diffusion of the pair of substitutional Cl and a vacancy on Co sites along the coincidence interface of Si-terminated CoSi2(111) with β-Si3N4(0001), 4:1 supercell match, relative rotation 0°, with the strain (-1.2% and -1.2%) applied to Si₃N₄ by r²SCAN (remark: this method missed its lab check; an idealized interface; a path might leave an antisite behind; depends on the coverage, as the cell is narrow) -> excess migration barrier over bulk for the easiest direction 0.17 eV, migration barrier in the easiest direction minus the bulk's, plus the segregation energy -1.21 eV
diffusion of the Ni self-interstitial along the coincidence interface of Si-terminated NiSi2(111) with O-terminated α-quartz SiO2(0001), 7:4 supercell match, relative rotation 19.1°, with the strain (2.4% and 2.4%) applied to SiO₂ by r²SCAN (remark: this method missed its lab check; an idealized interface; a path might leave an antisite behind) -> excess migration barrier over bulk for the easiest direction 0.14 eV, migration barrier in the easiest direction minus the bulk's, plus the segregation energy -1.52 eV
diffusion of the Sc self-interstitial along the Σ3 (112)[1-10] symmetric tilt grain boundary in L12 Al3Sc by r²SCAN (remark: not checked against measurements; a path might leave an antisite behind; may depend on the cell's width; the defect's lowest form includes an antisite, and might come apart) -> excess migration barrier over bulk for the easiest direction 1.59 eV, migration barrier in the easiest direction minus the bulk's, plus the segregation energy -1.91 eV
interstitial Cl atom diffusing along the (112̄2) twin boundary of WC-prototype TaN by PBEsol (remark: not checked against measurements; the defect's lowest form includes an antisite, and might come apart; some host atoms leave their sites in the lowest form) -> excess migration barrier over bulk for the easiest direction -3.14 eV, migration barrier in the easiest direction minus the bulk's, plus the segregation energy -12.21 eV
diffusion of the interstitial C along the coincidence interface of Si-terminated CoSi2(111) with Si-terminated 3C-SiC(111), 9:13 supercell match, relative rotation 13.9°, with the strain (1.5% and 1.5%) applied to SiC by PBEsol (remark: the same calculation in r2SCAN missed its lab check; an idealized interface; the defect's lowest form includes an antisite, and might come apart; some host atoms leave their sites in the lowest form) -> excess migration barrier over bulk for the easiest direction 1.31 eV, migration barrier in the easiest direction minus the bulk's, plus the segregation energy -0.37 eV